LDA run on C6H5NO3 [P21/m] finished: hole effective mass m_h* harmonically averaged over directions = 3.051 m_0
LDA run on Al1 Ir1 Mg1 Rh1 [F4̄3m] finished: wavenumber of the lowest-lying optical phonon at the Brillouin zone centre (negative if imaginary) = 179.4 cm^-1
HSE06 run on Bi3 Fe1 Mn1 O14 Sb3 [R3̄m] (remark: not the ground state) finished: maximum atom-resolved spin moment = 4.565 μB
RPA@r²SCAN run on Li1 Os1 Sn1 Ta1 [F4̄3m] (remark: doubtful: it includes the strain energy of another functional's geometry) finished: ΔH_f = -0.35 eV atom⁻¹